First-principles data

Calculations on a substitutional cerium dopant in body-centered cubic Mo (substituted fraction x = 1/32) with HSE06 hybrid DFT (remark: doubtful: it includes the strain energy of another functional's geometry) yield a substitution energy of 1.68 eV.
With HSE06 hybrid DFT, we obtain for a substitutional bromine impurity at the selenium site in hexagonal ScSe (P-6m2, hexagonal) (substituted fraction x = 1/18) a substitution energy of 1.13 eV.